Computed values

BEEF-vdW gives a thin (100)-oriented layer of RhPd4Ni4 (slab thickness of about 8 Å, indexed in the ordered cell, Ni atoms nearest the surface replaced with Co) a work function of 4.7 eV.

HSE06 gives a thin (0001)-oriented layer of Fe2Co2Ge (slab thickness of about 12 Å, indexed in the ordered cell, Fe atoms nearest the surface replaced with Ru) a work function of 4.0 eV.

r2SCAN predicts that a (100)-oriented Sr4Au2N surface (space group I4/mmm) (12.6 Å thick) has a work function of 2.5 eV.

PBEsol gives a thin (100)-oriented layer of RuRh3 (thickness ≈ 8 Å, Os substituted for the outermost Ru) a work function of 5.3 eV.

HSE06 gives the (010) surface of HfZrCoSi2 (space group C2/m) (5.8 Å film) a work function of 4.1 eV.

PBEsol predicts that a (11-20)-oriented Ti4AuInC2 surface (space group P-6m2) (6.1 Å thick) has a work function of 3.6 eV.

vdW-DF2 predicts that a sheet of V2MoS6 (space group C2/m) (2 layers) has a work function of 5.8 eV.

PBEsol predicts that the (11-20) surface of Cr4AlGeC2 (space group P-6m2) (5.7 Å film) has a work function of 4.2 eV.

r2SCAN predicts that a thin (100)-oriented layer of RhPt2Zn (thickness ≈ 8 Å, indexed as {110} in the underlying tetragonal cell) (remark: doubtful) has a work function of 5.1 eV.

r2SCAN predicts that a thin (100)-oriented layer of IrCu (parent-cubic {111} orientation, with a thickness of about 11 Å) has a work function of 5.2 eV.

HSE06 predicts that a (110)-oriented IrGe surface (space group Pnma) (6.0 Å thick) has a work function of 4.7 eV.

mBEEF gives a (10-11)-oriented HfFe6Sn6 surface (space group P6/mmm) (4.1 Å thick) (remark: not the ground state) a work function of 4.7 eV.

WC predicts that the (001) surface of WPt2 (space group Cmcm) (4.5 Å film) has a work function of 5.2 eV.

r2SCAN gives the (100) surface of CrRu3 (space group Imm2) (4.0 Å film) (remark: doubtful: a missing or small moment may come from starting with too little spin, or none) a work function of 4.4 eV.

LDA predicts that a (010)-oriented In4AsSb3 surface (space group C2/m) (8.3 Å thick) has a work function of 4.8 eV.

HSE06 predicts that a (10-10)-oriented Nb4V2C3 surface (space group P31m) (4.6 Å thick) has a work function of 3.3 eV.